Compound	Space group	Case	Theory	Remark	Result
chalcopyrite Ga0.5Al0.5As	-	-	r2SCAN	-	modulus of rigidity 46 GPa; Young's modulus (Y) 115 GPa
SrCa2Pb4S7	I4/mmm	-	HSE06	-	valence band complexity factor Nv*K* from HSE06 8.4; mh* in the lightest direction (HSE06) 0.18 m_0; smallest HSE06 direct gap between the top two valence bands near the band edge 0.00 eV; assured HSE06 complexity factor for holes 8.4; assured valence-band density of states effective mass at the HSE06 level 1.13 m_0
CaSc4InN3	Cmcm	-	r2SCAN	-	modulus of rigidity 48 GPa; Young's modulus (Y) 122 GPa
Mg6SbPN2	Fm-3m	-	a search for surface states (r²SCAN)	the crystal distorts in a learned potential	theoretical energy range of the band gap covered by surface states 0.38 eV; theoretical extent of occupied surface states into the band gap 0.00 eV; theoretical energy depth to which empty surface states extend into the bandgap 0.38 eV
Mg2B3	R-3m	-	r2SCAN	-	modulus of rigidity 88 GPa; Young's modulus (Y) 213 GPa
Fe8Ga	R-3	(10-11) surface	RPBE	-	ΔE_N (RPBE) -0.87 eV
(001) beta-GeSe2 surface	-	-	r²SCAN+rVV10	-	surface energy per unit area 0.11 J/m^2
La5Th3Ge6	Amm2	(100) surface	r2SCAN	-	surface energy per unit area 0.88 J/m^2
SrAg4PdAl4Si4O18	I41/amd	-	r2SCAN	-	D_calc 3.33 g/cm^3; energy above the convex hull of competing phases 194 meV atom⁻¹; cohesion energy 5.47 eV atom⁻¹
Pa2GeO6	Cc	-	r²SCAN+rVV10	-	heat of formation -3.22 eV atom⁻¹
Ba2CuTa3O10	P4/mmm	-	r2SCAN	-	D_calc 6.81 g/cm^3; energy above the convex hull of competing phases 80 meV atom⁻¹; cohesion energy 6.72 eV atom⁻¹
LiHoS2	R-3m	(10-17) surface	r2SCAN	-	surface energy per unit area 0.52 J/m^2